We ran SG4 on ordered Fr$_2$KI$_{1.5}$Cl$_{1.5}$ (P$\bar{3}$m1) and found that its calculated bandgap is 3.67 eV.

We ran r2SCAN+SOC on Hf$_4$NbC$_4$N (R$\bar{3}$m) and found that its density of electronic states g(E) within roughly 0.4 eV on either side of the Fermi level is 0.214 states/eV per atom.

We ran mBEEF on Pd3In (Pm-3m) and found that its density of electronic states g(E) within roughly 0.4 eV on either side of the Fermi level is 0.727 states/eV per atom.

We ran r2SCAN+SOC on GaSn$_2$As (I$\bar{4}$2d) and found that its ΔH$_f$ is -0.07 eV/atom.

We ran HSE06+D3(BJ) on Sb substituting for Zr in 1T-ZrTe2 (P-3m1) (1 in 9) and found that its density of electronic states g(E) within roughly 0.4 eV on either side of the Fermi level is 0.219 states/eV per atom.

When Pd$_2$Ga (P$\bar{1}$) is calculated with hybrid DFT (HSE06), the calculated bandgap is 0.00 eV.

When an iron atom occupying a tin lattice site in ordered Sn$_{0.25}$Ge$_{0.25}$Si$_{0.5}$O$_2$ (P2) (1 in 4) is calculated with hybrid DFT (HSE06), the unit cell dimension a is 4.290 Å, the length of lattice vector b is 5.254 Å, the c-axis lattice parameter is 4.713 Å, the average nearest-neighbor distance at the 6-coordinate dopant site is 1.919 Å and the change in average atomic volume is -1.373 %.

When a (110)-oriented film of Mg$_8$La (about 14 Å thick ({100} on the underlying cubic axes), with In for the outermost Mg) is calculated with BEEF-vdW, the calculated bandgap is 0.00 eV.

We ran DFT (r2SCAN) on a neutral N-on-C antisite in Al4CN2O (I-42m) (40-atom cell) (remark: doubtful) and found that its net spin magnetic moment per cell is 0.407 μB and its largest on-site spin moment is 0.003 μB.

We ran DFT (PBEsol) on CoAu2Cu3Sn6 (P3m1) and found that its density of electronic states g(E) within roughly 0.4 eV on either side of the Fermi level is 0.435 states/eV per atom.

When ordered Hf$_{0.8}$Ti$_{0.2}$C (I4/m) is calculated with MACE-MPA-0 (machine-learned potential), the ΔH$_f$ is -0.97 eV/atom.

When an antimony atom occupying a tin lattice site in HfSnS$_2$Se$_2$ (P$\bar{3}$m1) (1 in 4) is calculated with r2SCAN+D3(BJ), the unit cell dimension a is 3.710 Å, the c-axis lattice parameter is 12.13 Å, the average nearest-neighbor distance at the 6-coordinate dopant site is 2.640 Å and the change in average atomic volume is 0.670 %.

When the (010) surface plane of Rb$_2$Cu$_2$ZrS$_4$ (C2/m) (3.8 Å film) is calculated with hybrid DFT (HSE06), the calculated bandgap is 3.05 eV.

We ran PET-OMat-S (machine-learned potential) on SrAu$_6$Ge (R$\bar{3}$m) (remark: without LO-TO splitting) and found that its highest-frequency Γ mode without LO–TO splitting is 207 1/cm.

When the (100) surface of NbRh5 (Cmmm) (5.7 Å film) is calculated with v2-sregTM, the calculated bandgap is 0.00 eV.

We ran rVV10+SOC on a sheet of UWO4F4 and found that its vacuum work function is 8.24 eV.